Computed values

Task: estimate the r2SCAN result for an O atom (bonded to 2 In and 1 Ga; to 2 In, 1 Ga and 1 Zn without the defect; 3.00 Å from the defect) at interstitial H (charge +1; as a hydroxyl; nearest metals In at 2.6 Å, In at 2.7 Å, Zn at 2.8 Å, Zn at 3.0 Å and In at 3.1 Å) in amorphous InGaZnO4 of low density (5.53 g/cm³) (remark: not checked against measurements; a learned potential made the glass; without the cell's charged background, about 0.2 eV higher per unit of positive charge; with the core hole its sign may differ).
Answer: initial-state O 1s binding-energy shift (relative to its element's mean in the defect-free film) -0.06 eV and initial-state O 1s binding-energy shift (relative to the same atom without the defect) -0.24 eV